Computed values

Calculations on a (010) slab of herzenbergite (tin monosulfide) (6.0 Å film) with DFT-r2SCAN (remark: doubtful: it includes the strain energy of another functional's geometry) yield a surface energy of 0.47 J/m2.
With PET-MAD-S 1.6 (machine-learned potential), we obtain for the (100) surface of Cd3Hg2Te5 [I-4m2] (9.2 Å film) a surface energy of 0.24 J/m2.